formula  system  method  remark  result
Si<sub>36</sub>N<sub>22</sub>C<sub>28</sub>H<sub>54</sub> model of a-SiCN:H at 39 at% H  reaction Si-H + H2O → Si-OH + H2 of one molecule with one Si-H bond, at one 1.49 Å bond picked for a low transition state, with the attacked Si bonded to 1 H, 2 N and 1 C, and the leaving H to 1 Si, with the molecule beside it, before it reacts  r²SCAN+rVV10  the glass is a bond-switching model  Bader charge on the attacked Si atom 2.89 e; partial charge (Bader) on the leaving H -0.68 e; Bader charge of the oxygen from the molecule -1.23 e; Bader charge q(H) of the transferred atom 0.61 e
Si<sub>22</sub>C<sub>22</sub>O<sub>33</sub>H<sub>66</sub> model of organosilicate glass (SiCOH) with a methyl-to-silicon ratio of 1  reaction Si-CH3 + H2O → Si-OH + CH4 of one molecule with one Si-CH3 bond, post-reaction structure, single representative site, starting from Si-C length 1.84 Å, attacked Si coordination 3 O + 1 C, leaving C coordination 3 H + 1 Si, angles at C of 109, 112 and 112 deg to the bond  r²SCAN+rVV10  the glass is a bond-switching model  Bader charge on the attacked Si atom 3.26 e; Bader charge of the oxygen from the molecule -1.46 e
Si-rich a-SiN:H with 13 at.% H (Si<sub>52</sub>N<sub>56</sub>H<sub>16</sub> model)  reaction Si-Si + HF → Si-F + H-Si of one molecule with one Si-Si bond, at one 2.33 Å bond picked as typical, with the attacked Si bonded to 3 N and 1 Si, and the leaving Si to 2 N and 2 Si at angles of 102°, 111° and 134° to the bond, in the product  r²SCAN+rVV10  the glass is a bond-switching model  Bader charge on the attacked Si atom 3.11 e; partial charge (Bader) on the leaving Si 2.20 e; Bader charge of the fluorine from the molecule -0.89 e; Bader charge q(H) of the transferred atom -0.67 e
methyl-terminated OSG (SiCOH) with Me/Si ≈ 0.67 (Si<sub>27</sub>C<sub>18</sub>O<sub>45</sub>H<sub>54</sub> cell)  reaction Si-CH3 + HF → Si-F + CH4 of one molecule with one Si-CH3 bond, at one 1.84 Å bond picked for a low product, with the attacked Si bonded to 3 O and 1 C, and the leaving C to 3 H and 1 Si at angles of 107°, 112° and 113° to the bond, with the molecule beside it, before it reacts  r²SCAN+rVV10  the glass is a bond-switching model  Bader charge on the attacked Si atom 3.16 e; partial charge (Bader) on the leaving C -0.76 e; Bader charge of the fluorine from the molecule -0.80 e; Bader charge q(H) of the transferred atom 0.76 e
amorphous SiBCN network in which 8% of the atoms are hydrogen (simulation cell Si<sub>28</sub>B<sub>24</sub>N<sub>54</sub>C<sub>8</sub>H<sub>10</sub>)  reaction Si-C + H2 → Si-H + H-C of one molecule with one Si-C bond, unreacted molecule next to one representative bond, d(Si–C) = 1.9 Å, attacked Si bound to 2 N + 2 C, leaving C to 2 B + 2 Si, angles to the bond at C = 95°, 115°, 130°  r²SCAN+rVV10  the glass is a bond-switching model  Bader charge on the attacked Si atom 2.90 e; partial charge (Bader) on the leaving C -2.60 e; atoms-in-molecules (AIM) net charge of the molecule's attacking hydrogen 0.00 e; Bader charge q(H) of the transferred atom -0.10 e
amorphous SiO<sub>2</sub> with one OH group per six Si atoms (Si<sub>36</sub>O<sub>75</sub>H<sub>6</sub> model)  reaction Si-OH + H2 → Si-H + H2O of one molecule with one Si-OH bond, at one 1.62 Å bond picked as typical, with the attacked Si bonded to 4 O, and the leaving O to 1 H and 1 Si at an angle of 116° to the bond, with the molecule beside it, before it reacts  r²SCAN+rVV10  the glass is a bond-switching model  Bader charge on the attacked Si atom 3.26 e; partial charge (Bader) on the leaving O -1.44 e; atoms-in-molecules (AIM) net charge of the molecule's attacking hydrogen 0.00 e; Bader charge q(H) of the transferred atom 0.00 e
amorphous SiOCN network in which 11% of the atoms are hydrogen (simulation cell Si<sub>40</sub>O<sub>40</sub>N<sub>18</sub>C<sub>10</sub>H<sub>14</sub>)  reaction Si-C + H2 → Si-H + H-C of one molecule with one Si-C bond, at one 1.98 Å bond picked for a low transition state, with the attacked Si bonded to 2 O, 1 N and 1 C, and the leaving C to 2 H and 2 Si at angles of 97°, 109° and 140° to the bond, in the product  r²SCAN+rVV10  the glass is a bond-switching model  Bader charge on the attacked Si atom 3.09 e; partial charge (Bader) on the leaving C -0.79 e; atoms-in-molecules (AIM) net charge of the molecule's attacking hydrogen -0.66 e; Bader charge q(H) of the transferred atom 0.02 e
Si<sub>44</sub>N<sub>62</sub>H<sub>26</sub> supercell representing amorphous SiN:H with 20 at% H  reaction Si-N + H2O → Si-OH + H-N of one molecule with one Si-N bond, for one 1.8 Å Si–N linkage taken as typical, its attacked Si starting with 4 bonds to N and its outgoing N with 3 to Si at 113° and 140° to the linkage, once the molecule has reacted  r²SCAN+rVV10  the glass is a bond-switching model; the attacked bond doesn't fully break  Bader charge on the attacked Si atom 3.11 e; partial charge (Bader) on the leaving N -1.99 e; Bader charge of the oxygen from the molecule -1.41 e; Bader charge q(H) of the transferred atom 0.45 e
non-crystalline SiO<sub>2</sub>  reaction Si-O + HBr → Si-Br + H-O of one molecule with one Si-O bond, at one 1.62 Å bond picked for a low product, with the attacked Si bonded to 4 O, and the leaving O to 2 Si at an angle of 143° to the bond, at the transition state  r²SCAN+rVV10  a learned potential made the glass  Bader charge on the attacked Si atom 3.17 e; partial charge (Bader) on the leaving O -1.53 e; Bader charge of the bromine from the molecule -0.63 e; Bader charge q(H) of the transferred atom 0.63 e
amorphous Si<sub>40</sub>C<sub>44</sub>H<sub>60</sub> (SiC:H, [H] = 42 at.%)  reaction Si-Si + H2O → Si-OH + H-Si of one molecule with one Si-Si bond, at one 2.49 Å bond picked for a low product, with the attacked Si bonded to 1 H, 2 C and 1 Si, and the leaving Si to 3 C and 1 Si at angles of 98°, 107° and 135° to the bond, at the transition state  r²SCAN+rVV10  the glass is a bond-switching model  Bader charge on the attacked Si atom 2.35 e; partial charge (Bader) on the leaving Si 1.65 e; Bader charge of the oxygen from the molecule -1.31 e; Bader charge q(H) of the transferred atom 0.63 e
phosphosilicate glass with one P to eight Si (modelled as Si32P4O74)  reaction Si-O + H2O → Si-OH + H-O of one molecule with one Si-O bond, at one 1.62 Å bond picked as typical, with the attacked Si bonded to 4 O, and the leaving O to 2 Si at an angle of 148° to the bond, at the transition state  r²SCAN+rVV10  the glass is a bond-switching model  Bader charge on the attacked Si atom 3.26 e; partial charge (Bader) on the leaving O -1.54 e; Bader charge of the oxygen from the molecule -1.40 e; Bader charge q(H) of the transferred atom 0.66 e
non-crystalline Si<sub>2</sub>N<sub>2</sub>O  reaction Si-O + HF → Si-F + H-O of one molecule with one Si-O bond, product, one typical site with d(Si–O) = 1.64 Å and ∠Si–O–Si = 114° before reaction, attacked Si bound to 1 O + 3 N, leaving O to 2 Si  r²SCAN+rVV10  a learned potential made the glass; the attacked bond doesn't fully break  Bader charge on the attacked Si atom 3.17 e; partial charge (Bader) on the leaving O -1.58 e; Bader charge of the fluorine from the molecule -0.86 e; Bader charge q(H) of the transferred atom 0.68 e
amorphous organosilicate dielectric (SiCOH) averaging 0.33 methyl groups per silicon atom (simulated as Si<sub>30</sub>C<sub>10</sub>O<sub>55</sub>H<sub>30</sub>)  reaction Si-O + HF → Si-F + H-O of one molecule with one Si-O bond, transition state for one 1.63 Å Si–O bond chosen for a low TS energy, attacked Si bonded to 4 O, leaving O bonded to 2 Si with a bond angle of 127°  r²SCAN+rVV10  the glass is a bond-switching model  Bader charge on the attacked Si atom 3.27 e; partial charge (Bader) on the leaving O -1.57 e; Bader charge of the fluorine from the molecule -0.80 e; Bader charge q(H) of the transferred atom 0.69 e
amorphous Si<sub>36</sub>F<sub>8</sub>O<sub>68</sub> representing fluorosilicate glass (SiOF) with 7 at.% F  reaction Si-O + H2O → Si-OH + H-O of one molecule with one Si-O bond, in the product state after cleavage of one typical Si–O bond (length 1.62 Å, Si–O–Si angle 150°, Si center bound to 4 O, departing O to 2 Si)  r²SCAN+rVV10  the glass is a bond-switching model  Bader charge on the attacked Si atom 3.27 e; partial charge (Bader) on the leaving O -1.49 e; Bader charge of the oxygen from the molecule -1.46 e; Bader charge q(H) of the transferred atom 0.68 e
Si<sub>46</sub>N<sub>32</sub>C<sub>26</sub>H<sub>28</sub> model of a-SiCN:H at 21 at% H  reaction Si-N + H2O → Si-OH + H-N of one molecule with one Si-N bond, at one 1.84 Å bond picked for a low transition state, with the attacked Si bonded to 1 N and 3 C, and the leaving N to 3 Si at angles of 84° and 132° to the bond, before the molecule comes  r²SCAN+rVV10  the glass is a bond-switching model  Bader charge on the attacked Si atom 2.76 e; partial charge (Bader) on the leaving N -2.22 e
amorphous Hf2Si2O5N2  reaction Si-O + HF → Si-F + H-O of one molecule with one Si-O bond, at one 1.6 Å bond picked for a low transition state, with the attacked Si bonded to 3 O and 1 N, and the leaving O to 1 Si and 1 Hf at an angle of 137° to the bond, with the molecule beside it, before it reacts  r²SCAN+rVV10  a learned potential made the glass; other bonds change too  Bader charge on the attacked Si atom 3.18 e; partial charge (Bader) on the leaving O -1.49 e; Bader charge of the fluorine from the molecule -0.79 e; Bader charge q(H) of the transferred atom 0.70 e